First-principles data

ordered AlSb0.125As0.875 in F-43m, H atom occupying an As lattice site, ordered alloy, 24g site, 4 Al neighbours at a mean 2.47 Å
functional: DD-RSH-CAM
d_min(H–Al), q = -2: 1.62 Å
displacement of H from the lattice site in charge state -2: 1.14 Å